First-principles data

With PBEsol, we obtain for a two-dimensional structure of Se₄SnTi a work function of 5.7 eV. Calculations on monoclinic GePt₂Ru₂Si₃ (space group Pm, #6) with PBEsol (remark: doubtful) yield a density of states within about 0.2 eV of the Fermi level of 0.105 states/eV per atom.